Ag in Fm-3m, Sb on Ag's site at the intrinsic stacking fault on (111) by PBEsol on rescaled r²SCAN geometries (VASP) (remark: not checked against measurements) -> E_seg at the site nearest the fault plane, negative for binding -0.083 eV
hexagonal Mg2Ga in P-62c, structure optimized with r2SCAN by r²SCAN with spin–orbit coupling + Boltzmann transport with a constant mean free path (remark: not checked against measurements) -> orbital magnetoresistance with the field perpendicular to the current (three-axis average, field × mean free path = 100 T nm) 5.6 %, orbital magnetoresistance with the field perpendicular to the current (three-axis average, field × mean free path = 1000 T nm) 110 %, ordinary (orbital) longitudinal magnetoresistance averaged over three axes at a field–mean-free-path product of 100 T nm 2.2 %, ordinary (orbital) longitudinal magnetoresistance averaged over three axes at a field–mean-free-path product of 1000 T nm 28 %
gas-phase dissociative ionization e⁻ + SiH2(OMe2) → SiH2 + Me2O⁺ + 2 e⁻ by r²SCAN-D4//ωB97X-D3(BJ) (remark: not checked against measurements) -> thermodynamic threshold energy at 0 K 10.38 eV
amorphous In-Zn oxide (In:Zn = 1:1), O atom (bonded to 2 In and 2 Zn; 3.00 Å from the defect) at interstitial H (charge -1; as H on metal; nearest metals Zn at 1.7 Å, In at 1.9 Å, Zn at 2.5 Å, Zn at 3.2 Å and In at 3.3 Å) by r2SCAN (remark: not checked against measurements; a learned potential made the glass; usually not the lowest form at this charge; without the cell's charged background, about 0.2 eV higher per unit of positive charge; with the core hole its sign may differ) -> O 1s binding energy shift without final-state effects, relative to the O average in the defect-free film -0.06 eV, initial-state O 1s core-level binding energy shift relative to the same atom in the defect-free structure 0.01 eV
(012)-oriented orthorhombic dinickel silicide surface in Pnma, outer planes as cut: Ni/Ni/Si/Si at depths of 0.0/0.1/0.3/0.5 Å, axes: 5.0 × 3.7 × 7.0 Å by RPBE//rev-vdW-DF2 (remark: not checked against measurements) -> specific surface energy 1.71 J m⁻²
β-Si3N4(0001) with 6.0 NH2 and 6.0 NH per nm², band of the N-H stretch of NH bonded to Mo and N (mixed with the antisymmetric N-H stretch of hydrogen-bonded NH2 bonded to N; one mode per cell) at the reacting site after the step N-MoF5* + N2H4 → N-MoF4(NHNH2)* + HF (earlier: MoF6 binds at N-H and loses F as HF; one surface proton had also moved), 1.5 nm² cell by r²SCAN+rVV10 (remark: such values missed their lab check in r2SCAN+rVV10; the product may have lower forms) -> harmonic frequency 3500 cm-1, harmonic wavenumber with deuterium substituted for hydrogen 2566 cm-1
asymmetric 61.9° grain boundary (1 -5 5)/(-7 -1 1) (Σ17) in bcc Nb by PBEsol (remark: not checked against measurements; may depend on the cell's size) -> grain boundary energy (γgb) 1.13 J m⁻²
amorphous In-Ga-Zn oxide (In:Ga:Zn = 1:1:4), O atom (bonded to 1 Ga and 2 Zn; 3.74 Å from the defect) at interstitial H (charge +1; as a hydroxyl; nearest metals Ga at 2.5 Å, Zn at 2.5 Å, Zn at 2.6 Å, Zn at 2.7 Å and In at 2.8 Å) by LAK on r²SCAN geometries (remark: such values missed their lab check; a learned potential made the glass) -> ¹⁷O quadrupolar coupling constant C_Q 4.73 MHz
cubic molybdenum in Im-3m, B interstitial at the 1/2⟨111⟩ screw dislocation, 1/2⟨111⟩ dislocation, line along ⟨111⟩, one defect every 8.1 Å along the dislocation by PBEsol (remark: the same calculation in r2SCAN missed its lab check in other metals) -> defect–dislocation binding energy, positive for attraction 1.86 eV
oxygen vacancy in amorphous indium–gallium oxide (In:Ga atomic ratio 3:1), averaged over sites by HSE06 (relaxed in HSE06) + transition-state theory with r²SCAN prefactors (remark: a learned potential made the glass; not checked against measurements) -> order of magnitude (log10) of the per-second rate of the vacancy's lowest-barrier move at 100 °C, charge state +2 6.2, order of magnitude (log10) of the per-second rate of the vacancy's lowest-barrier move at 250 °C, charge state +2 8.1, order of magnitude (log10) of the per-second rate of the vacancy's lowest-barrier move at 400 °C, charge state +2 9.2
otherwise H-covered Si(111), reaction SiHCl3(g) → SiHCl2* + Cl* (dissociative adsorption) at two neighbouring top atoms (bare Si and bare Si), 1.15 nm² cell by r²SCAN+rVV10 (remark: this method missed its lab check on barriers) -> transition-state energy relative to the adsorbed state 0.33 eV, saddle-point energy relative to the separated reactants 0.00 eV, activation energy of the reverse reaction 2.53 eV, effective energy barrier (largest climb from any state to any later state on the path) 0.33 eV
gas-phase dissociation Hf(iPr)Cl3 → Hf(iPr)Cl2 + Cl by ωB97M-V//ωB97X-D3(BJ) (remark: not checked against measurements) -> bond dissociation energy (BDE) at 0 K 5.50 eV
gaseous GaH2(OH)⁺, doublet, cation of: dihydrido(hydroxo)gallium by ωB97X-D3(BJ) -> distance from central Ga to ligand H 1.529 Å, Ga–O separation 2.031 Å, angle H-Ga-H 158 deg, bond angle ∠(H–Ga–O) 101 deg
gaseous SiMe2(OSiMe3), name: dimethyl(trimethylsiloxo)silicon by CCSD(T)//ωB97X-D3(BJ) (remark: not checked against measurements) -> vertical ionization potential 7.11 eV, first adiabatic ionization energy 5.80 eV, EA_v 0.40 eV, adiabatic electron affinity Eea 1.12 eV, E(neutral) − E(anion) at the anion's equilibrium geometry 1.79 eV
Si0.5Ge0.5(100)-(2×1), with one H on each dimer atom, after replacing 6.5 H per nm² by Cl, 1.23 nm² cell by HSE06//r²SCAN+rVV10 (remark: one random arrangement of the alloy; r2SCAN+rVV10 missed its lab check on level shifts) -> E_HOMO of the slab's top half (vs. vacuum level) -6.58 eV, lowest empty level of the top half of the slab, measured from vacuum -4.90 eV
clean (110)-oriented RuAl surface, N atom (bonded to H and 2 Si) of intact adsorbed SiMe3(NHSiMe3), θ = 1.00 nm⁻² by r²SCAN on r²SCAN+rVV10 geometries (remark: at best metastable, as a reacted form is lower) -> initial-state Bader charge of N (no core hole) -1.98 e, Bader charge of N with the core hole (hole charge included) -1.58 e, gain in QTAIM electron population of the adsorbate due to the core hole (exaggerates the charge transfer) 0.38